Within HSE06, Mg at the Si position adjacent to Be at the Si position (MgSi–BeSi) in 4H-carborundum (4H polytype, charge -1, spin 1/2, on the hexagonal site of Si and the hexagonal site of Si, about C1 symmetry, nucleus: Be with 3 C at 1.78 to 1.82 Å, part of the defect, 3.61 Å from the atom with the most spin) (remark: may be spin-contaminated) is found to have an isotropic ⁹Be hyperfine coupling a of -0.60 MHz, an axial ⁹Be hyperfine coupling b (A∥ = a + 2b) of 0.87 MHz, a quadrupole coupling eQVzz/h of ⁹Be of 1.42 MHz, a field-gradient asymmetry η of 0.11, a net spin on the atom (in its Voronoi cell) of -0.024 electrons and a net p spin on the atom (in its PAW sphere) of -0.012 electrons.